CuGa (P-3m1, trigonal)
functional: DFT-r2SCAN
D_calc: 7.85 g/cm³
energy above the lowest-energy combination of other phases: 99 meV atom⁻¹
atomisation energy per atom: 3.38 eV atom⁻¹
electronic density of states at the Fermi level N(EF): 0.20 per eV per atom

Th2Zr3Pt3 (Cmcm, orthorhombic)
functional: DFT-r2SCAN
heat of formation: -0.87 eV atom⁻¹

ThPSe (P4/nmm, tetragonal), (001) surface plane
functional: r2SCAN+rVV10
surface energy per unit area: 0.53 J/m2

Sr2PCl (I41/amd, tetragonal)
functional: r2SCAN+rVV10
total magnetic moment per atom: 0.00 μB per atom

PaIn3 (Pm-3m, cubic), (111) surface plane
functional: r2SCAN+rVV10
WF: 3.91 eV

LaNi4Zn (F-43m, cubic)
functional: DFT-r2SCAN
total magnetic moment per atom: 0.13 μB per atom

YNi4Cu (P-6m2, hexagonal), (10-10) surface plane
functional: RPBE
RPBE ΔE_ads(*N): -0.71 eV

moncheite (platinum ditelluride)
functional: vdW-DF-cx
D_calc: 10.18 g/cm³
energy above the lowest-energy combination of other phases: -74 meV atom⁻¹
electronic density of states at the Fermi level N(EF): 0.46 per eV per atom
measured: density 9.8 g/cm³ (CdI2 type, single crystal, slightly Pt-deficient, trace S, hydrostatic weighing)

Ga3InAs4 on Ge at +0.7% strain, cation first
functional: DFT-PBEsol
absolute strain in the barrier layer: 0.902 %

HfO2: monoclinic HfO2 with 1 O and 1 H added, in charge state +1, structure fcb99f
functional: PBEsol
relative energy (starting structure = 0): 0.01 eV

Zr3Hg2H4 (I4/mmm, tetragonal), (107) surface plane
functional: r2SCAN+rVV10
WF: 4.26 eV

BaAl2 (Fd-3m, cubic), (111) surface plane
functional: DFT-r2SCAN
WF: 1.57 eV